First-principles data

BiAlO3 (space group R3m, no. 160) by HSE => volume 11.2 Å³/atom
HfZr2GeS8 (space group C222) by GGA-PBEsol => formation energy -1.09 eV/atom
TaRuCo2 (space group I4/mmm, no. 139), +0.8% biaxial strain in the (001) plane by mBEEF => computed band gap 0.00 eV
PdSiSe (space group Pca21, no. 29), on the lattice of PdSiS by PET-MAD-S 1.6 (machine-learned potential) => shear modulus (Hill average) 66.18 GPa, Young's modulus (Hill average) 175.4 GPa, Poisson's ratio (Hill average) 0.325, longitudinal speed of sound in a polycrystal 5.987 km/s, transverse speed of sound in a polycrystal 3.047 km/s, elastic Debye temperature 398.7 K